Computed values

PBEsol predicts that ZnNiP (F-43m, no. 216) has a calculated band gap of 0.00 eV.

evGW0@r²SCAN gives Ba<sub>3</sub>SSe<sub>2</sub> (P-3m1, no. 164) (on the lattice of Pb3SSe2) a calculated min. direct gap of 2.862 eV.

BEEF-vdW predicts that TiVS4 (P2/m) (remark: doubtful: it relaxed to a cell whose proportions differ from the given one's by over 8%) has an average volume per atom of 20.0 Å³/atom.

HSE12 predicts that YCuSTe (R-3m, no. 166) has a calculated band gap of 2.26 eV.

PBEsol predicts that SnSi<sub>2</sub> (I4<sub>1</sub>/amd, no. 141) (+1.6% biaxial strain in the (110) plane, other dimensions held) has an energy relative to the unstrained structure of 5.734 meV atom⁻¹ and a mean in-plane normal stress in the tension-positive convention of 2.422 GPa.

r²SCAN gives Sc2ZnO4 (R3m) (at 8 GPa) a lowest zone-center optical phonon frequency (negative if imaginary) of 95.09 cm⁻¹ and a κ<sub>L</sub> perpendicular to c at 300 K of 9.479 W/m·K.

PET-MAD-S 1.6 (machine-learned potential) gives Cu2Al2TeSeS2 (P1) an average volume per atom of 21.1 Å³/atom.

HSE03 predicts that Nb3Mo (Immm) has a calculated band gap of 0.00 eV.